DFT results

Q: What does a collision-limit estimate on r2SCAN-D4//PBE0-D3(BJ) give for the gas-phase reaction Zr(NMe2)3(SH) → Zr(NMe2)3 + SH (remark: not checked against measurements)?
A: The log10 of an upper bound on the high-pressure rate constant in s⁻¹ at 200 °C is -26.2, the log10 of an upper bound on the high-pressure rate constant in s⁻¹ at 300 °C is -18.6 and the log10 of an upper bound on the high-pressure rate constant in s⁻¹ at 400 °C is -13.3.

Q: What does a collision-limit estimate on ωB97M(2)//PBE0-D3(BJ) give for the gas-phase reaction Sc(EtCp)3 → Sc(EtCp)2 + EtCp (remark: not checked against measurements)?
A: The log10 of an upper bound on the high-pressure rate constant in s⁻¹ at 200 °C is -13.5, the log10 of an upper bound on the high-pressure rate constant in s⁻¹ at 300 °C is -7.4 and the log10 of an upper bound on the high-pressure rate constant in s⁻¹ at 400 °C is -3.2.

Q: What does a collision-limit estimate on PBE0-D3(BJ) give for the gas-phase reaction PdI → Pd + I (remark: not checked against measurements)?
A: The log10 of an upper bound on the high-pressure rate constant in s⁻¹ at 200 °C is -8.6, the log10 of an upper bound on the high-pressure rate constant in s⁻¹ at 300 °C is -4.7 and the log10 of an upper bound on the high-pressure rate constant in s⁻¹ at 400 °C is -2.0.

Q: What does a collision-limit estimate on ωB97M(2)//PBE0-D3(BJ) give for the gas-phase reaction NbF4(NMe2) → NbF4 + NMe2 (remark: not checked against measurements)?
A: The log10 of an upper bound on the high-pressure rate constant in s⁻¹ at 200 °C is -14.5, the log10 of an upper bound on the high-pressure rate constant in s⁻¹ at 300 °C is -8.6 and the log10 of an upper bound on the high-pressure rate constant in s⁻¹ at 400 °C is -4.5.

Q: What does a collision-limit estimate on ωB97M-V//PBE0-D3(BJ) give for the gas-phase reaction W(nPr)Cl5 → WCl5 + nPr (remark: not checked against measurements; spin-orbit coupling is treated only roughly; at the collision or kT/h limit)?
A: The log10 of an upper bound on the high-pressure rate constant in s⁻¹ at 400 °C is 13.1.

Q: What does a collision-limit estimate on r2SCAN-D4//PBE0-D3(BJ) give for the gas-phase reaction Ir(thd)(CO)2 → Ir(CO)2 + thd (thd: 2,2,6,6-tetramethyl-3,5-heptanedionato) (remark: not checked against measurements; spin-orbit coupling is treated only roughly)?
A: The log10 of an upper bound on the high-pressure rate constant in s⁻¹ at 200 °C is -29.0, the log10 of an upper bound on the high-pressure rate constant in s⁻¹ at 300 °C is -20.2 and the log10 of an upper bound on the high-pressure rate constant in s⁻¹ at 400 °C is -14.1.

Q: What does a collision-limit estimate on ωB97M-V//PBE0-D3(BJ) give for the gas-phase reaction BCl2(OSiMe3) → BCl2 + OSiMe3 (remark: not checked against measurements)?
A: The log10 of an upper bound on the high-pressure rate constant in s⁻¹ at 200 °C is -50.5, the log10 of an upper bound on the high-pressure rate constant in s⁻¹ at 300 °C is -38.2 and the log10 of an upper bound on the high-pressure rate constant in s⁻¹ at 400 °C is -29.6.

Task: estimate the a collision-limit estimate on CCSD(T)//PBE0-D3(BJ) result for the gas-phase reaction GaMe2(CH2tBu) → GaMe2 + CH2tBu (remark: not checked against measurements).
Answer: log10 of an upper bound on the high-pressure rate constant in s⁻¹ at 200 °C -14.6, log10 of an upper bound on the high-pressure rate constant in s⁻¹ at 300 °C -8.6 and log10 of an upper bound on the high-pressure rate constant in s⁻¹ at 400 °C -4.4

Q: What does a collision-limit estimate on r2SCAN-D4//PBE0-D3(BJ) give for the gas-phase reaction Ru(EtCp)2 → Ru(EtCp) + EtCp (remark: not checked against measurements)?
A: The log10 of an upper bound on the high-pressure rate constant in s⁻¹ at 200 °C is -40.2, the log10 of an upper bound on the high-pressure rate constant in s⁻¹ at 300 °C is -29.3 and the log10 of an upper bound on the high-pressure rate constant in s⁻¹ at 400 °C is -21.6.

Q: What does a collision-limit estimate on PBE0-D3(BJ) give for the gas-phase reaction RhCp(CO)(NMe3) → RhCp(CO) + NMe3 (remark: not checked against measurements; a ground state's spin is unsure)?
A: The log10 of an upper bound on the high-pressure rate constant in s⁻¹ at 200 °C is 4.2, the log10 of an upper bound on the high-pressure rate constant in s⁻¹ at 300 °C is 6.8 and the log10 of an upper bound on the high-pressure rate constant in s⁻¹ at 400 °C is 8.6.

Q: What does a collision-limit estimate on PBE0-D3(BJ) give for the gas-phase reaction GeH(NMe2)3 → Ge(NMe2)3 + H (remark: not checked against measurements)?
A: The log10 of an upper bound on the high-pressure rate constant in s⁻¹ at 200 °C is -18.4, the log10 of an upper bound on the high-pressure rate constant in s⁻¹ at 300 °C is -12.2 and the log10 of an upper bound on the high-pressure rate constant in s⁻¹ at 400 °C is -7.9.

Q: What does a collision-limit estimate on CCSD(T)//PBE0-D3(BJ) give for the gas-phase reaction Hf(SiH3)Cl3 → Hf(SiH3)Cl2 + Cl (remark: not checked against measurements)?
A: The log10 of an upper bound on the high-pressure rate constant in s⁻¹ at 200 °C is -39.9, the log10 of an upper bound on the high-pressure rate constant in s⁻¹ at 300 °C is -29.8 and the log10 of an upper bound on the high-pressure rate constant in s⁻¹ at 400 °C is -22.7.

Task: estimate the a collision-limit estimate on r2SCAN-D4//PBE0-D3(BJ) result for the gas-phase reaction SiCl2(NMe2)2 → SiCl(NMe2)2 + Cl (remark: not checked against measurements).
Answer: log10 of an upper bound on the high-pressure rate constant in s⁻¹ at 200 °C -33.6, log10 of an upper bound on the high-pressure rate constant in s⁻¹ at 300 °C -24.6 and log10 of an upper bound on the high-pressure rate constant in s⁻¹ at 400 °C -18.4

Task: estimate the a collision-limit estimate on CCSD(T)//PBE0-D3(BJ) result for the gas-phase reaction Zr(CF3)(OMe)3 → Zr(OMe)3 + CF3 (remark: not checked against measurements).
Answer: log10 of an upper bound on the high-pressure rate constant in s⁻¹ at 200 °C -14.8, log10 of an upper bound on the high-pressure rate constant in s⁻¹ at 300 °C -8.7 and log10 of an upper bound on the high-pressure rate constant in s⁻¹ at 400 °C -4.5

Q: What does a collision-limit estimate on ωB97M(2)//PBE0-D3(BJ) give for the gas-phase reaction [NbBr5]2 → 2 NbBr5 (remark: not checked against measurements)?
A: The log10 of an upper bound on the high-pressure rate constant in s⁻¹ at 200 °C is 11.8.

Q: What does a collision-limit estimate on PBE0-D3(BJ) give for the gas-phase reaction InBr3(NHMe2) → InBr3 + HNMe2 (remark: not checked against measurements)?
A: The log10 of an upper bound on the high-pressure rate constant in s⁻¹ at 200 °C is 3.7, the log10 of an upper bound on the high-pressure rate constant in s⁻¹ at 300 °C is 6.3 and the log10 of an upper bound on the high-pressure rate constant in s⁻¹ at 400 °C is 8.1.

Task: estimate the a collision-limit estimate on r2SCAN-D4//PBE0-D3(BJ) result for the gas-phase reaction Sc(NEtMe)3 → Sc(NEtMe)2 + NEtMe (remark: not checked against measurements).
Answer: log10 of an upper bound on the high-pressure rate constant in s⁻¹ at 200 °C -16.9, log10 of an upper bound on the high-pressure rate constant in s⁻¹ at 300 °C -10.4 and log10 of an upper bound on the high-pressure rate constant in s⁻¹ at 400 °C -5.8

Task: estimate the a collision-limit estimate on ωB97M(2)//PBE0-D3(BJ) result for the gas-phase reaction [SnCl2]2 → 2 SnCl2 (remark: not checked against measurements).
Answer: log10 of an upper bound on the high-pressure rate constant in s⁻¹ at 200 °C 6.4, log10 of an upper bound on the high-pressure rate constant in s⁻¹ at 300 °C 8.5 and log10 of an upper bound on the high-pressure rate constant in s⁻¹ at 400 °C 10.0

Task: estimate the a collision-limit estimate on ωB97M(2)//PBE0-D3(BJ) result for the gas-phase reaction Ta(SiMe3)Cl4 → TaCl4 + SiMe3 (remark: not checked against measurements).
Answer: log10 of an upper bound on the high-pressure rate constant in s⁻¹ at 200 °C -3.8, log10 of an upper bound on the high-pressure rate constant in s⁻¹ at 300 °C 0.2 and log10 of an upper bound on the high-pressure rate constant in s⁻¹ at 400 °C 3.0

Q: What does a collision-limit estimate on ωB97M-V//PBE0-D3(BJ) give for the gas-phase reaction Ni(PMe3)2 → Ni(PMe3) + PMe3 (remark: not checked against measurements; unsure, as CCSD(T) disagrees; spin-contaminated; a ground state's spin is unsure)?
A: The log10 of an upper bound on the high-pressure rate constant in s⁻¹ at 200 °C is -0.5, the log10 of an upper bound on the high-pressure rate constant in s⁻¹ at 300 °C is 2.9 and the log10 of an upper bound on the high-pressure rate constant in s⁻¹ at 400 °C is 5.2.

Q: What does a collision-limit estimate on PBE0-D3(BJ) give for the gas-phase reaction GeH3(iPr) → GeH3 + iPr (remark: not checked against measurements)?
A: The log10 of an upper bound on the high-pressure rate constant in s⁻¹ at 200 °C is -12.4, the log10 of an upper bound on the high-pressure rate constant in s⁻¹ at 300 °C is -6.9 and the log10 of an upper bound on the high-pressure rate constant in s⁻¹ at 400 °C is -3.1.

Task: estimate the a collision-limit estimate on ωB97M-V//PBE0-D3(BJ) result for the gas-phase reaction AsMe2Et → AsMe2 + Et (remark: not checked against measurements).
Answer: log10 of an upper bound on the high-pressure rate constant in s⁻¹ at 200 °C -8.9, log10 of an upper bound on the high-pressure rate constant in s⁻¹ at 300 °C -3.9 and log10 of an upper bound on the high-pressure rate constant in s⁻¹ at 400 °C -0.5

Task: estimate the a collision-limit estimate on ωB97M(2)//PBE0-D3(BJ) result for the gas-phase reaction InCl2(NHiPr) → InCl2 + NHiPr (remark: not checked against measurements).
Answer: log10 of an upper bound on the high-pressure rate constant in s⁻¹ at 200 °C -10.4, log10 of an upper bound on the high-pressure rate constant in s⁻¹ at 300 °C -5.1 and log10 of an upper bound on the high-pressure rate constant in s⁻¹ at 400 °C -1.4

Q: What does a collision-limit estimate on CCSD(T)//PBE0-D3(BJ) give for the gas-phase reaction Zr(MeCp)(NH2)3 → Zr(MeCp)(NH2)2 + NH2 (remark: not checked against measurements)?
A: The log10 of an upper bound on the high-pressure rate constant in s⁻¹ at 200 °C is -24.6, the log10 of an upper bound on the high-pressure rate constant in s⁻¹ at 300 °C is -17.1 and the log10 of an upper bound on the high-pressure rate constant in s⁻¹ at 400 °C is -11.9.

Q: What does a collision-limit estimate on CCSD(T)//PBE0-D3(BJ) give for the gas-phase reaction ZnH(OtBu) → Zn(OtBu) + H (remark: not checked against measurements)?
A: The log10 of an upper bound on the high-pressure rate constant in s⁻¹ at 200 °C is -21.7, the log10 of an upper bound on the high-pressure rate constant in s⁻¹ at 300 °C is -15.0 and the log10 of an upper bound on the high-pressure rate constant in s⁻¹ at 400 °C is -10.3.

Q: What does a collision-limit estimate on PBE0-D3(BJ) give for the gas-phase reaction SnHEt3 → SnEt3 + H (remark: not checked against measurements)?
A: The log10 of an upper bound on the high-pressure rate constant in s⁻¹ at 200 °C is -17.3, the log10 of an upper bound on the high-pressure rate constant in s⁻¹ at 300 °C is -11.4 and the log10 of an upper bound on the high-pressure rate constant in s⁻¹ at 400 °C is -7.3.

Q: What does a collision-limit estimate on ωB97M(2)//PBE0-D3(BJ) give for the gas-phase reaction Cu(acac)(NCMe) → Cu(acac) + MeCN (NCMe: acetonitrile, acac: acetylacetonato) (remark: not checked against measurements)?
A: The log10 of an upper bound on the high-pressure rate constant in s⁻¹ at 200 °C is 2.5, the log10 of an upper bound on the high-pressure rate constant in s⁻¹ at 300 °C is 4.9 and the log10 of an upper bound on the high-pressure rate constant in s⁻¹ at 400 °C is 6.6.

Q: What does a collision-limit estimate on ωB97M(2)//PBE0-D3(BJ) give for the gas-phase reaction AlMe2Cl(OH2) → AlMe2Cl + H2O (remark: not checked against measurements)?
A: The log10 of an upper bound on the high-pressure rate constant in s⁻¹ at 200 °C is 8.3, the log10 of an upper bound on the high-pressure rate constant in s⁻¹ at 300 °C is 9.7 and the log10 of an upper bound on the high-pressure rate constant in s⁻¹ at 400 °C is 10.7.

Q: What does a collision-limit estimate on CCSD(T)//PBE0-D3(BJ) give for the gas-phase reaction NbCl4Br → NbCl4 + Br (remark: not checked against measurements)?
A: The log10 of an upper bound on the high-pressure rate constant in s⁻¹ at 200 °C is -6.7, the log10 of an upper bound on the high-pressure rate constant in s⁻¹ at 300 °C is -2.7 and the log10 of an upper bound on the high-pressure rate constant in s⁻¹ at 400 °C is 0.2.

Q: What does a collision-limit estimate on PBE0-D3(BJ) give for the gas-phase reaction RhCp(CO)(thf) → RhCp(CO) + THF (thf: tetrahydrofuran) (remark: not checked against measurements; a ground state's spin is unsure)?
A: The log10 of an upper bound on the high-pressure rate constant in s⁻¹ at 200 °C is 8.9, the log10 of an upper bound on the high-pressure rate constant in s⁻¹ at 300 °C is 10.7 and the log10 of an upper bound on the high-pressure rate constant in s⁻¹ at 400 °C is 11.9.

Task: estimate the a collision-limit estimate on ωB97M-V//PBE0-D3(BJ) result for the gas-phase reaction Bi(OiPr)3 → Bi(OiPr)2 + OiPr (remark: not checked against measurements).
Answer: log10 of an upper bound on the high-pressure rate constant in s⁻¹ at 200 °C -10.0, log10 of an upper bound on the high-pressure rate constant in s⁻¹ at 300 °C -4.7 and log10 of an upper bound on the high-pressure rate constant in s⁻¹ at 400 °C -0.9

Task: estimate the a collision-limit estimate on ωB97M(2)//PBE0-D3(BJ) result for the gas-phase reaction ZrBr → Zr + Br (remark: not checked against measurements; spin-orbit coupling is treated only roughly; a ground state's spin is unsure).
Answer: log10 of an upper bound on the high-pressure rate constant in s⁻¹ at 200 °C -28.6, log10 of an upper bound on the high-pressure rate constant in s⁻¹ at 300 °C -21.1 and log10 of an upper bound on the high-pressure rate constant in s⁻¹ at 400 °C -15.8